Computed values

Within HSE06, a palladium dopant on a copper site (PdCu) (14-fold site) in In2Cu17 (R-3m) (site fraction 1/34) is found to have a density of states within about 0.4 eV of the Fermi level of 0.256 states/eV per atom.

Neutral antisite gold on the magnesium sublattice (AuMg) in AlAu5Mg (P4/mmm) (28 atoms/cell) was studied in HSE06, where its density of states within about 0.4 eV of the Fermi level equals 0.269 states/eV per atom.

Within HSE06, a chromium dopant on an aluminum site (CrAl) in AlB2 (P6/mmm) (doped with 6.25% chromium) is found to have a density of states within about 0.4 eV of the Fermi level of 0.102 states/eV per atom.

Pd substituting for Cu in Sc3Cu2Zn (P4/mmm) (12.5% Pd) was studied in MS-PBEl, where its density of states within about 0.4 eV of the Fermi level equals 0.698 states/eV per atom.

Within PBEsol, an iridium dopant on a rhodium site (IrRh) in Al3Rh (P42/mnm) (site fraction 1/8) is found to have a density of states within about 0.4 eV of the Fermi level of 0.231 states/eV per atom.

A copper dopant on a ruthenium site (CuRu) in Al4Ni3Ru (Cmmm) (site fraction 1/4) was studied in HSE03, where its density of states within about 0.4 eV of the Fermi level equals 0.333 states/eV per atom.

Within r2SCAN+D3(BJ), a neutral Nb vacancy (site 2 of 6) in Nb14WPt (Cmmm) (32-atom cell) is found to have a density of states within about 0.4 eV of the Fermi level of 0.948 states/eV per atom.

Within HLE17, Ti3S4Se2 (P3m1) is found to have a density of states within about 0.4 eV of the Fermi level of 0.304 states/eV per atom.